With TASK, we obtain for Ti2VSi3 (Amm2) (+0.8% biaxial strain in the (100) plane) a density of states within about 0.2 eV of the Fermi level of 0.518 states/eV per atom. With SevenNet-0 (machine-learned potential), we obtain for tetragonal O4 Sc1 Sr2 (#139) (remark: without LO-TO splitting) a highest zone-center phonon of 498 cm-1. Calculations on orthorhombic Mg4 S1 Se3 (#38) with HISS yield a highest zone-centre vibration of the computed cell of 332.4 cm⁻¹. With r2SCAN, we obtain for monoclinic Co2 Ni1 Si3 (#12) (remark: without LO-TO splitting) a highest zone-center phonon of 427 cm-1. With r2SCAN, we obtain for MgCd2S3 (P-3m1) (-1.5% biaxial strain in the (0001) plane, other dimensions held) a mean distance to the nearest neighbour of 2.645 Å, a shortest distance from Mg to its first shell of neighbours of 2.600 Å and a longest distance from Mg to its first shell of neighbours of 2.600 Å. With PBEsol, we obtain for tetragonal C2 Hf3 N2 Ti1 (#123) a lowest optical phonon at the zone centre (negative if imaginary) of 108.7 cm⁻¹, a resistivity from phonons at 300 K (in the basal plane) of 15.25 μΩ cm, a resistivity from phonons at 300 K (along c) of 20.39 μΩ cm, an electron-phonon coupling constant λ of 0.470 and an electrons' mean free path at 300 K of 7.541 nm. Calculations on rhombohedral Al2 As2 Ga3 P3 (#160) with r2SCAN yield a lowest optical phonon at the zone centre (negative if imaginary) of 55.53 cm⁻¹, a mean lattice thermal conductivity at 300 K of 34.80 W/(m K), a lattice thermal conductivity across the c axis at 300 K of 41.34 W/(m K), a lattice thermal conductivity along the c axis at 300 K of 21.73 W/(m K) and a mean lattice thermal conductivity at 300 K with a single isotope of each element of 35.51 W/(m K). With PBEsol, we obtain for tetragonal Pt4 Ti3 (#139) (-1.6% uniaxial strain along [100]) a volume of 15.5 Å³/atom.